| Compound | Case | Method | Lowest optical phonon frequency at Γ (imaginary shown as negative) [cm⁻¹] |
|---|---|---|---|
| α-NbPd₃ | under +1.8% shear between [110] and [001] | r2SCAN | 145.3 |